When MnScGe (P6̄2m, No. 189) is calculated with r2SCAN+rVV10, the net magnetic moment μ is 1.2 Bohr magnetons per atom.